Computed values

[optPBE-vdW] LaN in Fddd, on the lattice of LaO: D(E) averaged from about 0.4 eV below to about 0.4 eV above E_F = 0.385 states/eV per atom